DFT results

α-cristobalite SiO2(101) slab bearing 4.9 single silanols (≡Si-OH) per square nanometer of surface, band of the O-H stretch of OH bonded to Hf (the 2nd highest in wavenumber of 3 such; one mode per cell) at the reacting site before the step Hf-O-H* + AlMe3 → Hf-O-AlMe2* + CH4 (earlier: HfCl4 binds at O-H and loses Cl as HCl, then H2O replaces the grafted group's Cl with OH, releasing HCl (three times)), lateral cell size 1.6 nm²; r2SCAN+rVV10; d_avg of the bonds involved in the stretching mode 0.959 Å; Cartesian harmonic force constant k coupling the two atoms along their bond 51.2 eV/Å²